When Sc4C2Bi (space group R-3m) is calculated with HSE06, the density of states within about 0.4 eV of the Fermi level is 0.429 states/eV per atom. We ran PBEsol+DMFT on a (001)-oriented slab of CuNiTe (thickness: approx. 12 Å, indexing: ordered cell, substitution: Mn for outermost Cu) and found that its largest lasting moment of a d shell in the paramagnet is 3.814 μB and its largest instantaneous moment of a d shell is 3.904 μB. We ran HSE06 on chalcopyrite MgGeP2 and found that its calculated widest gap near the Fermi level is 2.108 eV and its calculated gap between filled and empty levels is 2.108 eV. As measured, MgGeP2 (sphalerite, F-43m) has a band gap of 2.0 eV. When β-WB (space group Cmcm) is calculated with HSE06 (remark: doubtful: it includes the strain energy of another functional's geometry), the formation energy is -0.4 eV per atom. In the lab, WB (tetragonal, I41/amd) shows a formation enthalpy of -66.1 kJ/mol (298 K). We ran HSE06 on C substituting for As (site 2 of 4) in BaIn2As2 (space group P2/m) (1 in 16) and found that its calculated widest gap near the Fermi level is 0.447 eV and its calculated gap between filled and empty levels is 0.000 eV. We ran r2SCAN on Ga3Co4Fe (space group P4/mmm) and found that its lattice constant a is 2.844 Å and its lattice constant c is 11.46 Å. When a neutral missing selenium atom in a sheet of Ta5Se2 (28 atoms per supercell) is calculated with MS0, the density of states within about 0.4 eV of the Fermi level is 0.648 states/eV per atom. We ran SOGGA11 on indium substituting for mercury in HgMg3Te4 (space group P-43m) (1 out of 4) (remark: doubtful) and found that its net spin moment of the cell is 0.481 μB and its largest spin moment on one atom is 0.117 μB. When a (001)-oriented surface of MgCaBa3 (space group Cmcm) (9.3 Å thick film) is calculated with HSEsol, the work function is 2.5 eV. We ran optB88-vdW on TiMoAl2 (space group Imm2) and found that its mean Fermi velocity is 2.592 10⁵ m/s. When a neutral missing selenium atom (next to 3 Cd and 1 Pb) in Cd3PbSSe3 (space group Pmm2) (32-site supercell, all Δμ = 0 relative to the elemental phases) is calculated with PBEsol, the formation energy is 2.0 eV. When VNb2HfN4 (space group P3m1) is calculated with r2SCAN, the volume is 10 Å³ per atom.